First-principles data

Rb<sub>4</sub>K<sub>2</sub>BiAs [P-6m2] by DFT-HSE06 => calculated band gap E<sub>g</sub> 0.43 eV
CaFe<sub>3</sub>Si<sub>2</sub> [P6<sub>3</sub>/mmc] by DFT-HSE06 => calculated band gap E<sub>g</sub> 0.00 eV
ordered Ta<sub>2.5</sub>Nb<sub>0.5</sub>Sb [P-4m2] by DFT-r2SCAN => calculated band gap E<sub>g</sub> 0.00 eV
La<sub>2</sub>SnSe<sub>4</sub> [C2/m] by DFT-HSE06 => calculated band gap E<sub>g</sub> 1.50 eV
Ce<sub>3</sub>Y<sub>2</sub>PuS<sub>6</sub> [C2/m] by DFT-r2SCAN => calculated band gap E<sub>g</sub> 0.00 eV
monoclinic Ca₂CrRuO₆ [P2₁/c] by DFT-HSE06 => calculated band gap E<sub>g</sub> 1.92 eV
Fr<sub>2</sub>RaAm<sub>2</sub>O<sub>7</sub> [I4/mmm] by DFT-r2SCAN => calculated band gap E<sub>g</sub> 1.14 eV
K<sub>2</sub>AgCl<sub>4</sub> [P4/mmm] by r2SCAN+rVV10 => calculated band gap E<sub>g</sub> 0.66 eV
BaPrCuTe3 [Cmcm] by DFT-HSE06 (remark: 4f levels left out) => calculated band gap E<sub>g</sub> 1.13 eV
TlAg<sub>2</sub>MoBr<sub>8</sub> [P-1] by DFT-HSE06 => calculated band gap E<sub>g</sub> 1.32 eV
TlBaSCl [R3m] by DFT-HSE06 => calculated band gap E<sub>g</sub> 3.44 eV
Sn<sub>2</sub>P<sub>3</sub>O<sub>10</sub> [P2<sub>1</sub>/m] by DFT-r2SCAN => calculated band gap E<sub>g</sub> 0.00 eV
C<sub>8</sub>H<sub>16</sub>N<sub>2</sub>S<sub>4</sub> [P2<sub>1</sub>/c] by DFT-HSE06 => calculated band gap E<sub>g</sub> 4.27 eV
Ba<sub>2</sub>ZnAsN [P2<sub>1</sub>/m] by DFT-HSE06 => calculated band gap E<sub>g</sub> 1.32 eV
RbMgCoCl5 [C2/c] by r2SCAN+U+rVV10 => calculated band gap E<sub>g</sub> 3.75 eV
Na4CrTi3S8 [R3m] by DFT-HSE06 => calculated band gap E<sub>g</sub> 1.23 eV